Simulation summary

- C$_{12}$H$_8$B$_2$Br$_2$O$_2$ [P2$_1$/c]: r2SCAN+rVV10 quadrupole coupling size (O) 6.25 MHz, highest NQR line (O) 1.87 MHz, field gradient Vzz (Br) 68.9 ×10²¹ V/m², field gradient's asymmetry (Br) 0.07, quadrupole coupling size (Br) 514 MHz, highest NQR line (Br) 257 MHz
- Ba$_5$NiAu [C2/c]: r²SCAN mean Bader charge (Ba) 0.68 e, mean Bader charge (Ni) -1.65 e, mean Bader charge (Au) -1.77 e
- K$_6$BaI$_8$ [Fm$\bar{3}$m]: r2SCAN+rVV10 mean electron effective mass 0.36 m_e
- C$_{13}$H$_{22}$O$_2$ [P2$_1$]: r2SCAN+rVV10 mean electron effective mass 3.00 m_e
- Ba$_3$AgTa$_2$O$_9$ [C2/m]: r²SCAN hole mass (along b) 0.57 m_e, hole mass (at 18° from [10−1]) 0.63 m_e, hole mass (along [101]) 46 m_e
- La$_4$Pd$_9$Al$_{24}$ [P$\bar{1}$]: r²SCAN electrons per atom (filled shells, Al 3p) 2.1, band centre from the Fermi level (filled shells, Al 3p) -3.37 eV
- Hf$_{11}$Ni$_4$Zn$_9$ [Cmmm]: r²SCAN mean Bader charge (Hf) 1.28 e, mean Bader charge (Ni) -1.55 e, mean Bader charge (Zn) -0.87 e
- Cs$_2$NdTbS$_4$ [P$\bar{3}$m1]: r2SCAN+rVV10 shifted to the HSE06 gap refractive index at long wavelengths 2.18, electronic permittivity 4.76, refractive index at 589 nm 2.29, birefringence at long wavelengths 0.064, birefringence at 589 nm 0.080, Abbe number 14
- KGdTeSe [R3m]: r2SCAN+rVV10 shifted to the HSE06 gap refractive index at long wavelengths 2.43, electronic permittivity 5.92, refractive index at 589 nm 2.71, birefringence at long wavelengths 0.170, birefringence at 589 nm 0.338, onset of direct absorption at 1 per μm 2.41 eV
- GdI$_3$·9H$_2$O [Pmmn]: r2SCAN+rVV10 hole mass (along a) 2.3 m_e, hole mass (along b) 13 m_e
- NbV$_4$Fe$_5$ [P4/mmm]: r²SCAN permittivity at 633 nm (ε1) 0.82, permittivity at 633 nm (ε2) 18
- FrPd$_2$Sb [Pmmn]: r2SCAN+rVV10 mean Bader charge (Fr) 0.72 e, mean Bader charge (Pd) -0.41 e, mean Bader charge (Sb) 0.10 e
- Tl$_2$SrMgCl$_6$ [R$\bar{3}$]: r2SCAN+rVV10 electrons per atom (filled shells, Tl 6s) 2.0, band centre from the valence band top (filled shells, Tl 6s) -2.75 eV, electrons per atom (filled shells, Tl 6p) 0.7, electrons per atom (filled shells, Cl 3p) 5.7, band centre from the valence band top (filled shells, Cl 3p) -1.54 eV
- Pt3Ag2 [P-3m1]: r²SCAN electrons per atom (filled shells, Pt 5d) 9.0, band centre from the Fermi level (filled shells, Pt 5d) -2.86 eV, electrons per atom (filled shells, Ag 4d) 9.8, band centre from the Fermi level (filled shells, Ag 4d) -4.43 eV
- Ca$_2$Ag$_3$Ge$_2$ [C2/m]: r²SCAN resistivity times mean free path along worst axis 47.8 ×10⁻¹⁶ Ω m²
- Rb3GdBr2Cl4 [No. 5]: r2SCAN+rVV10 electron density of states mass 25 m_e, effective density of conduction states at 300 K 3.2e+21 per cm³, distance to the next conduction band of its spin 0.05 eV, distance to the conduction bottom of the other spin 1.12 eV, hole mass 4.7 m_e, hole density of states mass 7.6 m_e
- YCu$_2$B$_2$C [I4/mmm]: r²SCAN field gradient Vzz (B) -1.78 ×10²¹ V/m², field gradient's asymmetry (B) 0.00, quadrupole coupling size (B) 1.74 MHz, highest NQR line (B) 0.872 MHz, field gradient Vzz (C) -3.38 ×10²¹ V/m², field gradient's asymmetry (C) 0.00
- RbKPuBr6 [P-31c]: r2SCAN+rVV10 shifted to the HSE06 gap refractive index at 589 nm (across c) 1.85, refractive index at 589 nm (along c) 1.83
- MgRh5Zn6 [Immm]: r²SCAN states at the Fermi level per eV per atom of its element (Rh 4d) 0.44, states at the Fermi level per eV per atom of its element (Zn 3d) 0.012
- LaFeNiAs$_2$ [I$\bar{4}$m2]: r2SCAN with spin–orbit coupling magnetic anisotropy constant -0.49 MJ/m³, magnetic anisotropy energy -0.28 meV per magnetic atom
- YMo$_2$Fe$_{10}$ [Immm]: r²SCAN resistivity times mean free path along worst axis 23.1 ×10⁻¹⁶ Ω m², spin polarisation of current 16 %
- Ta$_3$V$_3$Pt$_2$ [Pmm2]: r²SCAN resistivity times mean free path along worst axis 25.3 ×10⁻¹⁶ Ω m², spin polarisation of current -9 %
- KGaUCl6 [P-31c]: r2SCAN+U magnetisation 0.077 T
- Sc$_2$Mn$_3$Ru [P6$_3$/mmc]: r²SCAN quadrupole coupling size (Mn) 29.5 MHz, highest NQR line (Mn) 8.09 MHz, field gradient Vzz (Ru) -6.55 ×10²¹ V/m², field gradient's asymmetry (Ru) 0.95, quadrupole coupling size (Ru) 72.9 MHz, highest NQR line (Ru) 19.4 MHz
- BaCu2Sn [P63/mmc]: r²SCAN nearest neighbours (Cu–Sn) 2.62 Å, nearest neighbours (Ba–Cu) 3.19 Å
- La$_2$RhGa$_3$ [Cm]: r²SCAN nearest neighbours (Rh–Ga) 2.52 Å, nearest neighbours (Ga–Ga) 2.57 Å, nearest neighbours (La–Rh) 3.11 Å, nearest neighbours (La–Ga) 3.16 Å
- KBiSnI$_6$ [P312]: r2SCAN+rVV10 formation energy -0.75 eV/atom
- La$_2$ThS$_5$ [Pnma]: r²SCAN bulk over shear modulus 1.86, longitudinal sound speed 4.64 km/s, transverse sound speed 2.60 km/s, mean sound speed 2.89 km/s, Debye temperature 297 K, minimum lattice thermal conductivity 0.65 W/(m K)
- Sr2Zn3InGa4 [P-4m2]: r²SCAN mean interband ε2 from 800 to 2500 nm 19
- NbMn2 [P63/mmc]: r²SCAN states at the Fermi level 0.78 per eV per atom
- K2PbThTe4 [P2/m]: r2SCAN+rVV10 electrons per atom (filled shells, K 3p) 6.0, band centre from the valence band top (filled shells, K 3p) -13.71 eV, electrons per atom (filled shells, Pb 6s) 2.0, band centre from the valence band top (filled shells, Pb 6s) -6.98 eV, electrons per atom (filled shells, Pb 6p) 1.7, electrons per atom (filled shells, Th 6d) 2.4
- In2SnSe4 [C2/m], 119Sn Mössbauer spectrum: r2SCAN+rVV10 isomer shift against CaSnO3 or SnO2 (Sn) 3.80 mm/s, quadrupole splitting (Sn) -0.27 mm/s, field gradient Vzz (Sn) 3.19 ×10²¹ V/m², field gradient's asymmetry (Sn) 0.48